At the r2SCAN+rVV10 level, the barium bismuth oxide Ba4Bi2O (I4mm, No. 107) shows a bulk modulus of 34 GPa.

At the r2SCAN level, Sc2PdB3C3Bi (P-6, No. 174) shows a bulk modulus of 113 GPa.

At the r2SCAN+rVV10 level, MoO2F2 (Fmm2, No. 42) shows a bulk modulus of 41 GPa.

According to PBEsol, the magnesium tantalum oxide MgTa7O12 (R3, No. 146) has a bulk modulus of 153 GPa.

According to r2SCAN, the Ti-W-Tl compound Ti2WTl (Fm-3m, No. 225) has a bulk modulus of 159 GPa.

According to PBEsol, the Ca-Sc-Ag compound CaScAg2 (P4/mmm, No. 123) has a bulk modulus of 60 GPa.

At the PBEsol level, the vanadium gold nitride V2Au3N (P-3m1, No. 164) shows a bulk modulus of 200 GPa.

According to r2SCAN+rVV10, the Sc-Ir-In compound Sc2IrIn (Fm-3m, No. 225) has a bulk modulus of 125 GPa.

At the r2SCAN level, Sn6Cu6Pb3Sr9Sb2Se32 (R3, No. 146) shows a bulk modulus of 39 GPa.

At the r2SCAN+rVV10 level, Ga2OF4 (P-1, No. 2) shows a bulk modulus of 106 GPa.

At the r2SCAN+U level, MoBO3 (Cmcm, No. 63) shows a bulk modulus of 167 GPa.

According to r2SCAN, the titanium iron aluminum silicide Ti5Fe16Al4Si3 (Immm, No. 71) has a bulk modulus of 171 GPa.

According to r2SCAN, Rh6VO24P5 (Amm2, No. 38) has a bulk modulus of 133 GPa.

At the r2SCAN level, KGa(PO4)F (Pna21) shows a bulk modulus of 91 GPa.

At the r2SCAN+rVV10 level, the mercury selenide HgSe7 (P3121, No. 152) shows a bulk modulus of 22 GPa.

At the r2SCAN level, tau-boride Ni20Ti3B6 shows a bulk modulus of 247 GPa.